Hf2Zr2As (P-3m1, #164) by WC -> density of states within about 0.2 eV of the Fermi level 0.901 states/eV per atom